compound, case, functional, remark, "core-level Al 2p3/2 binding energy (from the vacuum level of the adsorbate-free surface, calibrated to one measured line) [eV]"
pristine α-Al₂O₃(0001), "surface Al atom (bonded to H and 3 O; 0.5 Å above the adsorbate-free surface's top heavy atom) beside reacted SiH3(NiPr2) (split into C6H16NSi (on Al and O) and H (on Al)), coverage 0.73 per nm²", r2SCAN ΔSCF on r2SCAN+rVV10 geometries, "its lab check passed, but had no case like this; its calibration, in a metal, may not carry over; other products may be lower", 77.44